DFT results

α-aluminum oxide [R-3c], Al interstitial (Al<sub>i</sub>), charge -2, spin 1/2, about C3 symmetry, nucleus: O with 4 Al at 1.82 to 2.00 Å, 3.67 Å from the atom with the most spin, mean of 3 alike by r2SCAN on HSE06 geometries (remark: the state is in doubt) => ¹⁷O C<sub>Q</sub> 2.12 MHz, N↑ − N↓ in the atom's Voronoi cell 0.002 electrons
AlN(0001) with 0.75 ML NH<sub>2</sub> and 0.25 ML NH<sub>3</sub> together capping every top Al atom, F atom (bonded to Al of the surface; accepting an H bond from F, accepting 2 H bonds from N) of reacted F2 (split into HF (with H from the slab, with no bond to the surface) and F (on Al)), at a coverage of 1.00/nm² by PBEsol ΔSCF on r2SCAN+rVV10 geometries (remark: not checked against measurements; the slab has an unscreened polarization field; other products may be lower) => F 1s CLS vs. F-bonded F in gas-phase F<sub>2</sub> -7.23 eV
cristobalite-like germanium diselenide [I-42d], substitutional N on the Se site (N<sub>Se</sub>), chemical potentials referenced to the elemental phases by rev-vdW-DF2 with HSE06 band edges (remark: not checked against measurements) => E<sub>form</sub> (E<sub>F</sub> at midgap) 1.85 eV, q minimizing the formation energy E<sub>f</sub>(q) at E<sub>F</sub> = E<sub>g</sub>/2 above the VBM -1 e
gaseous Si(allyl)F3, name: (allyl)trifluorosilane by PBE0-D3(BJ)//ωB97X-D3(BJ) (remark: not checked against measurements) => first vertical ionization energy 9.94 eV, adiabatic ionisation energy 9.37 eV
the reaction [NiCl2]2(g) + 8/7 SiH3CH3(g) → Ni2Si(s) + 1/7 SiCl4(g) + 8/7 CH3(g) + 24/7 HCl(g) by optB88-vdW//rev-vdW-DF2 (remark: this method missed its lab check, putting depositions too far uphill) => ZPE-uncorrected reaction energy (electronic energies only) -1.07 eV, Gibbs free energy of reaction at 200 °C and 1 bar partial pressure of each gas -2.47 eV, Gibbs free energy of reaction at 300 °C and 1 bar partial pressure of each gas -2.73 eV, Gibbs free energy of reaction at 400 °C and 1 bar partial pressure of each gas -2.99 eV
lone ruthenium adatom on otherwise adsorbate-free β-Mo<sub>2</sub>N(001), no reaction with the surface by DFT (PBEsol) (remark: the same calculation in r2SCAN+rVV10 missed its lab check; rests on an intact structure that is metastable against reacting with the surface) => single-atom adsorption strength relative to the gas-phase atom (higher = more strongly bound) 6.06 eV
WCl<sub>5</sub> on OH/H-terminated Si(100)-(2×1), one of each per dimer, with the OH groups all on one side of the dimer row, associative (non-dissociative) adsorption at 0.85 nm⁻² by r2SCAN+rVV10 => length of the shortest adsorbate-to-surface W-O bond 2.12 Å, shortest H···Cl hydrogen-bond distance (surface O-H donor) 2.33 Å, largest change in W–Cl bond distance upon adsorption 0.136 Å
antipolar orthorhombic (Pbca) ZrO2 with Y on 12.5% of the cation sites and compensating vacancies on 3.12% of the O sites, with the dopants filling adjacent cation planes in turn, normal to the polar phase's b axis, unstrained Zr<sub>28</sub>Y<sub>4</sub>O<sub>62</sub> supercell by HSE06 on r2SCAN+rVV10 geometries (remark: not checked against measurements; the polar phase is strongly distorted) => highest occupied state relative to that of the ferroelectric Pca2_1 phase (anion alignment) -0.04 eV, E<sub>CBM</sub> − E<sub>CBM</sub>(polar Pca21 phase), aligned at the anions -0.15 eV
O vacancy that has trapped two H in amorphous In–Zn oxide of composition In:Zn = 1:3 by DFT (r2SCAN) (remark: a learned potential made the glass; not checked against measurements) => site-to-site variation (standard deviation) of the lowest single-step migration energy, H moving among metals at charge 0 0.23 eV
isolated system of one neutral aluminum atom and one neutral nickel atom, pair energy minus the sum of the isolated-atom energies, lowest state found by scalar-relativistic MP2 (remark: not checked against measurements) => energy relative to the separated atoms at R = 0.5 Å 719.6 eV, energy relative to the separated atoms at R = 0.6 Å 413.6 eV, energy relative to the separated atoms at R = 0.7 Å 249.1 eV, energy relative to the separated atoms at R = 0.8 Å 147.4 eV, energy relative to the separated atoms at R = 1 Å 50.36 eV, energy relative to the separated atoms at R = 1.1 Å 29.54 eV
the reaction CH3CH2I* → CH2CH2I* + H* on Ru(0001) precovered with 1.9 (EtCp) per nm², 1.59 nm² cell by r2SCAN+rVV10//rev-vdW-DF2 (remark: the same calculation in rev-vdW-DF2 missed its lab check on clean surfaces' barriers; the saddle is mainly another motion than the bond's breaking; a reactant or product has no intact minimum; the clean surface's cell may differ in width; the clean surface's value is doubtful; further bonds break past the saddle) => coverage-induced shift of the transition-state energy from its clean-surface value, both relative to the gas phase 0.22 eV
amorphous indium zinc oxide (1:2 In:Zn) with one O replaced by F, O site originally coordinated by Zn (1.88 Å) and two In (2.03 and 2.05 Å) by HSE06 (relaxed in HSE06) (remark: a learned potential made the glass; not checked against measurements; one site in one model) => (1+/1-) CTL below the CBM -0.41 eV
one chromium atom on an unsupported, defect-free monolayer of 1H-NbS<sub>2</sub>, transition state for permeation through the layer by rev-vdW-DF2 (remark: the spin state depends on the k-mesh) => Hirshfeld magnetic moment of Cr 0.27 Bohr magnetons, total magnetisation 0.28 Bohr magnetons
aqueous HF + Si(OH)<sub>3</sub>(OB(OH)<sub>2</sub>) reaction that gives BF(OH)<sub>2</sub> + Si(OH)<sub>4</sub>, 1 M in pure H2O, no dissociation, no explicit solvent waters by PBE0-D3(BJ)/SMD//B3LYP-D4 (remark: ωB97M-V favors borates' fluorination far too much, to judge by measurements; the continuum hydrates HF too weakly) => Gibbs free energy of reaction at 25 °C -24.6 kJ mol⁻¹
gas-phase DEA channel Ge(OH)<sub>4</sub> + e⁻ → Ge(OH)<sub>3</sub>⁻ + OH by B2GP-PLYP-D3(BJ)//ωB97X-D3(BJ) (remark: not checked against measurements) => thermodynamic threshold (T = 0 K) 2.01 eV
bare W(110), reaction HfCp(NMe2)3 → C11H22HfN3* + H* (by C-H scission; HfCp(NMe2)3 = (cyclopentadienyl)tris(dimethylamido)hafnium) at a full inhibitor layer of trimethylamine (bound by NMe3 → C3H8N* + ½ H2; 3.4 per nm²), 1.48 nm² cell, gas at 10 Pa by transition-state theory on r2SCAN+rVV10 (remark: not checked against measurements; a product has no bond to the surface, and might desorb; the inhibitors move aside, over an unknown barrier; with estimated vibrations) => base-10 logarithm of the reverse rate coefficient in s⁻¹ at 250 °C 9.8